LaYO2F2 in #99 by r2SCAN+D3(BJ) (remark: doubtful: the cell and its end members may not have kept one structure) -> ΔE_mix vs. P4/nmm YOF and P4/nmm LaOF 28.13 meV atom⁻¹